With r2SCAN meta-GGA, we obtain for Pd2AuGa (P4/mbm) a D_calc of 12.89 g cm⁻³, an energy above the convex hull of competing phases of 30 meV per atom, a cohesive energy (E_coh) of 4.07 eV/atom and a Fermi-level density of states of 0.15 per eV per atom. With r2SCAN meta-GGA, we obtain for W2MoGa (P4/nmm, tetragonal) a D_calc of 14.26 g cm⁻³, a cohesive energy (E_coh) of 6.12 eV/atom and a Fermi-level density of states of 0.62 per eV per atom. Calculations on ZrI3 (zirconium triiodide) (P63/mcm, hexagonal) with r2SCAN+D3 yield a D_calc of 5.12 g cm⁻³ and an energy above the convex hull of competing phases of 6 meV per atom. Experiment gives it a density of 5.18 g/cm³ (hexagonal). Calculations on ZrNi3Ga2 (P63/mmc, hexagonal) with r2SCAN meta-GGA yield a D_calc of 8.30 g cm⁻³, an energy above the convex hull of competing phases of 1 meV per atom, a cohesive energy (E_coh) of 4.76 eV/atom and a Fermi-level density of states of 0.52 per eV per atom.